Calculated properties

Task: estimate the r²SCAN result for Ba₂LaNbO₆ (barium lanthanum niobium oxide) in R3̄.
Answer: net magnetization 0.00 μB per atom

Task: estimate the r2SCAN+U result for Mn9O8Cl2 in C2/m.
Answer: formation enthalpy -1.88 eV per atom

Task: estimate the r2SCAN+rVV10 result for TaNi₆Al intermetallic in P6₃/mmc (non-spin-polarized).
Answer: density ρ 10.25 g/cc, cohesive energy per atom 5.60 eV per atom and Fermi-level density of states 0.152 per eV per atom

Task: estimate the r2SCAN+rVV10 result for Cu(OH)F in Cc.
Answer: net magnetization 0.00 μB per atom

Q: What does r2SCAN+U give for KAgMnF7 in R3?
A: The atomic volume is 13.9 Å3/atom.

Q: What does GGA-PBE give for rock-salt TiN?
A: The B0 is 279 GPa.
Experiment gives it a bulk modulus of 277 GPa.

Q: What does r²SCAN give for Ba2DyBiO6 in Fm-3m?
A: The formation enthalpy is -2.68 eV per atom.

Task: estimate the r2SCAN+rVV10 result for Cs₂CaScI₆ (cesium calcium scandium iodide) in P6̄m2.
Answer: density ρ 4.36 g/cc and cohesive energy per atom 3.34 eV per atom

Q: What does r²SCAN give for CsLi₂Sb (cesium lithium antimonide) in Fm3̄m?
A: The net magnetization is 0.00 μB per atom.

Task: estimate the r²SCAN result for BeAl2O4 in I-42d.
Answer: net magnetization 0.00 μB per atom

Task: estimate the r²SCAN result for Zr₂Ti₆Ta intermetallic in P6/mmm.
Answer: net magnetization 0.00 μB per atom

Q: What does r²SCAN give for Ba₄NBr₄F in I222?
A: The density ρ is 4.59 g/cc, the energy above the convex hull of competing phases is 1 meV atom⁻¹ and the cohesive energy per atom is 4.30 eV per atom.

Q: What does r²SCAN give for Pd₆Au₂B (palladium gold boride) in Fm3̄m?
A: The net magnetization is 0.00 μB per atom.

Task: estimate the r2SCANh result for LaScSe₃ (lanthanum scandium selenide) in Cmcm.
Answer: theoretical E_gap 1.00 eV

Task: estimate the derived from r2SCAN and from AFQMC on cohesion (with the RPA's size correction) result for CsAlO₂ (cesium aluminum oxide) in Fd3̄m.
Answer: cohesive energy density (CED) by auxiliary-field QMC 0.316 eV/Å³

Q: What does r²SCAN give for KTaWO₆ (potassium tantalum tungsten oxide) in R3 (non-spin-polarized)?
A: The formation enthalpy is -2.61 eV per atom.